DFT results

formula  system  theory  remark  result
clean TiN(100)  reaction MoCl5 → MoCl4* + Cl* at a full inhibitor layer of ethanol (bound by EtOH → C2H5O* + ½ H2; 6.7 per nm²), A = 1.78 nm², P = 10 Pa  transition-state theory on optB88-vdW//r2SCAN+rVV10  not checked against measurements; a product has no bond to the surface, and might desorb; an unconfirmed saddle; each molecule is taken to wait as the bound ion; with estimated vibrations  log10 of the reverse rate constant in s⁻¹ (400 °C) 5.2
clean W(110)  reaction Hf(NMe2)4 → C8H23HfN4* + H* (by C-H scission; Hf(NMe2)4 = tetrakis(dimethylamido)hafnium) at a full inhibitor layer of butanoic acid (bound by nPrCOOH → C4H7O* + O* + ½ H2; 4.0 per nm²), A = 1.48 nm², P = 10 Pa  transition-state theory on rev-vdW-DF2//r2SCAN+rVV10  not checked against measurements; a product has no bond to the surface, and might desorb; an unconfirmed saddle; with estimated vibrations  log10 of the reverse rate constant in s⁻¹ (250 °C) 10.7
clean Mo(110)  reaction Mo(cht)(CO)3 → Mo(cht)(CO)2* + CO* (Mo(cht)(CO)3 = tricarbonyl(cycloheptatriene)molybdenum) at a full inhibitor layer of 3-hexyne (bound by hexyne → C6H9* + ½ H2; 3.3 per nm²), less one molecule per cell,, A = 1.54 nm², P = 10 Pa  transition-state theory on optB88-vdW//r2SCAN+rVV10  not checked against measurements; a spectator ligand has slipped on or left its metal; from a constrained structure, not a true saddle; with estimated vibrations  log10 of the reverse rate constant in s⁻¹ (250 °C) 5.9; log10 of the reaction probability per collision (250 °C) 0.0
clean Cu(111)  reaction Ru(EtCp)2 → C14H17Ru* + H* (by C-H scission; Ru(EtCp)2 = bis(ethylcyclopentadienyl)ruthenium) at a full inhibitor layer of pyrrole (bound by pyrrole → C4H4N* + ½ H2; 4.0 per nm²), A = 1.48 nm², P = 10 Pa  transition-state theory on optB88-vdW//r2SCAN+rVV10  not checked against measurements; a product has no bond to the surface, and might desorb; with estimated vibrations  log10 of the reverse rate constant in s⁻¹ (250 °C) 5.5